DFT results

crystal	case	method	remark	result
a free-standing (100) film of 6 cation layers cut from antipolar orthorhombic (Pbca) ZrO2	indexed on a 10.1 × 5.3 × 5.1 Å cell, at +3% biaxial strain, bare	r2SCAN+rVV10	not checked against measurements	in-plane stress along the 5.24 Å cell edge in the bulk crystal at the same strain (tensile positive) 10.77 GPa; bulk stress σyy at the same strain (y in-plane and perpendicular to the 5.24 Å cell edge, tension positive) 11.70 GPa; magnitude of the in-plane shear stress along the 5.24 Å cell edge in the bulk crystal at the same strain 0.00 GPa
a free-standing (011) film of 8 cation layers cut from monoclinic (P21/c) HfO2	at +3% biaxial strain, bare	r2SCAN+rVV10	not checked against measurements	in-plane stress along the 5.24 Å cell edge in the bulk crystal at the same strain (tensile positive) 9.87 GPa; bulk stress σyy at the same strain (y in-plane and perpendicular to the 5.24 Å cell edge, tension positive) 9.09 GPa; magnitude of the in-plane shear stress along the 5.24 Å cell edge in the bulk crystal at the same strain 1.04 GPa; surface stress f along the 5.24 Å cell axis (f > 0 for tension) -2.99 N/m; in-plane surface stress normal to the 5.24 Å lattice vector (positive = tensile) 0.90 N/m; shear surface stress abs(f12) (axis 1 along the 5.24 Å lattice vector) 0.68 N/m